First-principles data

MgV2Pd9 intermetallic (space group P4/mmm, no. 123), neutral antisite Pd on the vanadium sublattice, cell size N_atoms = 48; r²SCAN (remark: doubtful); density of states within about 0.4 eV of the Fermi level 0.897 states/eV per atom; spin polarisation near the Fermi level 20.70 %; net spin moment of the cell 6.18 μB; largest spin moment on one atom 1.826 μB
Ga8Al3 (space group C2/m), neutral Ga interstitial, 44-atom cell; HSE; density of states within about 0.4 eV of the Fermi level 0.344 states/eV per atom
Y6ZnTe3S2 (space group C2/m), P substituting for S, 1 in 6; BEEF-vdW; density of states within about 0.4 eV of the Fermi level 0.439 states/eV per atom
HfCu4Al (space group F-43m), neutral Cu-on-Hf antisite, 48-atom cell; r²SCAN; density of states within about 0.4 eV of the Fermi level 0.330 states/eV per atom
Sr3YPd4 intermetallic (space group Cm, no. 8); r²SCAN; density of states within about 0.4 eV of the Fermi level 0.373 states/eV per atom; energy of mixing from YPd and SrPd in the Cmcm structure 31.66 meV/atom
Fe5Co intermetallic (space group P-3m1, no. 164), Co-site Zn, dopant: Zn, 25%; N12; density of states within about 0.4 eV of the Fermi level 1.498 states/eV per atom; spin polarisation near the Fermi level -36.86 %; net spin moment of the cell 53.23 μB; largest spin moment on one atom 2.463 μB
Y2Au2Pb intermetallic (space group P4_2/mnm, no. 136), (100) surface, t_film = 7.9 Å; GGA-PBEsol; density of states within about 0.4 eV of the Fermi level 0.648 states/eV per atom
TiNiGe (titanium nickel germanide) (space group P31m, no. 157), neutral missing Ge atom (next to 6 Ni and 3 Ti), cell size N_atoms = 27; GGA-PBEsol; density of states within about 0.4 eV of the Fermi level 0.757 states/eV per atom
Ti3Te (titanium telluride) (space group Pm-3n, no. 223); WC; density of states within about 0.4 eV of the Fermi level 1.385 states/eV per atom
Hf3Rh2Al3 intermetallic (space group P-62m, no. 189); r²SCAN; density of states within about 0.4 eV of the Fermi level 0.458 states/eV per atom
Pd2Au3AgIn3 intermetallic (space group P-62m, no. 189); HSE; density of states within about 0.4 eV of the Fermi level 0.287 states/eV per atom
TiGa intermetallic (space group P-1, no. 2); BEEF-vdW; density of states within about 0.4 eV of the Fermi level 0.808 states/eV per atom
TiCo2Al5 intermetallic (space group I4/mmm, no. 139), Co-site Ni, substituted fraction x = 1/8; HSE; density of states within about 0.4 eV of the Fermi level 0.278 states/eV per atom
MgSc3S (magnesium scandium sulfide) (space group Pm-3m, no. 221); optB88-vdW; density of states within about 0.4 eV of the Fermi level 0.944 states/eV per atom
Y5Bi4S (yttrium bismuth sulfide) (space group I4/m, no. 87), neutral missing Y atom (next to 4 Bi and 2 S), cell size N_atoms = 30; LDA; density of states within about 0.4 eV of the Fermi level 0.247 states/eV per atom
Mg2RuPt9 (space group P4/mmm); LDA; density of states within about 0.4 eV of the Fermi level 0.983 states/eV per atom
AuBi2As (gold bismuth arsenide) (space group R3m, no. 160), As-site Ge, substituted fraction x = 1/7; r²SCAN; density of states within about 0.4 eV of the Fermi level 0.427 states/eV per atom
Co2ZrSi2 (cobalt zirconium silicide) (space group I4/mmm, no. 139), Co-site Al, substituted fraction x = 1/10; HSEsol; density of states within about 0.4 eV of the Fermi level 0.331 states/eV per atom
half-Heusler BiPtYb; GGA-PBEsol; density of states within about 0.4 eV of the Fermi level 5.601 states/eV per atom
La3Rh2AgIn3 intermetallic (space group P31m, no. 157); HSE; density of states within about 0.4 eV of the Fermi level 0.542 states/eV per atom
Sr2NiPdIn2 intermetallic (space group Pmn2_1, no. 31); r²SCAN; density of states within about 0.4 eV of the Fermi level 0.576 states/eV per atom; energy of mixing from SrPdIn and SrNiIn in the Pnma structure 1.307 meV/atom
Mo2C (space group Pbcn), Si substituting for C, 25% Si; r²SCAN; density of states within about 0.4 eV of the Fermi level 0.602 states/eV per atom
CoVS3 (space group P21/m); rVV10; density of states within about 0.4 eV of the Fermi level 0.596 states/eV per atom
InTe (space group Fm-3m), Ru substituting for In, 1 in 16; r²SCAN; density of states within about 0.4 eV of the Fermi level 0.389 states/eV per atom